We ran DFT (r2SCAN) on TiSiO4 (F-43m, No. 216) and found that its E_f is -3.09 eV/atom.
We ran MACE-MPA-0 (machine-learned potential) on Ga2ScBN4 (Cm, No. 8) and found that its E_f is -0.67 eV/atom.
When the lanthanum indium lead silicide La2InPbSi2 (Imm2, No. 44) is calculated with rSCAN (remark: doubtful: it includes the strain energy of another functional's geometry), the E_f is -0.48 eV/atom.
We ran DFT-PBEsol on the chromium iron boride CrFeB2 (Pmc21, No. 26) and found that its E_f is -0.47 eV/atom.
We ran PET-MAD-S 1.6 (machine-learned potential) on the hafnium tantalum carbide Hf2Ta3C5 (R-3m, No. 166) and found that its E_f is -0.90 eV/atom.
We ran PET-OMAD-S (machine-learned potential) on the cadmium mercury zinc telluride CdHgZn3Te5 (Cm, No. 8) (Cm chemical order, 67% hetero-pairs) and found that its E_f is -0.34 eV/atom.
We ran DFT (LDA) on MoCr2Sn6 (C222) (remark: doubtful: it includes the strain energy of another functional's geometry) and found that its E_f is 0.38 eV/atom.
We ran PET-OMat-S (machine-learned potential) on Ta3Si4C5Ge2 (Cm, No. 8) and found that its E_f is 0.18 eV/atom.
We ran PET-OMAD-S (machine-learned potential) on delta1-MoN (remark: doubtful: it includes the strain energy of another functional's geometry) and found that its E_f is -0.53 eV/atom. When MoN (phase not stated) is measured, the formation enthalpy is -70 kJ/mol, or -0.363 eV/atom.
We ran PBE+U on the gadolinium thallium tungsten oxide GdTlW2O8 (C2/c, No. 15) and found that its E_f is -2.51 eV/atom.
We ran DFT (r2SCAN) on SiGe (P63/mmc, No. 194) and found that its E_f is 0.47 eV/atom.
When Cs2AuPBr6 (P4/mmm, No. 123) is calculated with SevenNet-l3i5 (machine-learned potential), the E_f is -0.92 eV/atom.
When InGa4As2Sb3 (R3m, No. 160) is calculated with DFT-PBEsol, the E_f is -0.16 eV/atom.
We ran DFT-PBEsol on CuMnSeTe (Cm, No. 8) and found that its E_f is -0.12 eV/atom.
When the yttrium scandium aluminum nitride YSc2AlN4 (P4/mmm, No. 123) is calculated with DFT (r2SCAN), the E_f is -1.82 eV/atom.
When BaCu2PAs (I4mm) is calculated with DFT-PBE (remark: doubtful: it includes the strain energy of another functional's geometry), the E_f is -0.52 eV/atom.